First-principles data

## AgFr<sub>2</sub>Cl<sub>5</sub> (space group P4/mmm)
DFT (PBEsol) results
density: 4.525 g/cm^3
average nearest-neighbor distance: 2.730 Å
lattice constant a: 7.189 Å
unit-cell edge length c: 5.192 Å
⟨d⟩ from the Ag site to its 6 NNs: 2.473 Å

## Ga<sub>5</sub>IrLa (space group P4/mmm)
DFT (r2SCAN) results
density: 8.272 g/cm^3
average nearest-neighbor distance: 2.723 Å
lattice constant a: 4.409 Å
unit-cell edge length c: 7.020 Å
⟨d⟩ from the Ir site to its 8 NNs: 2.569 Å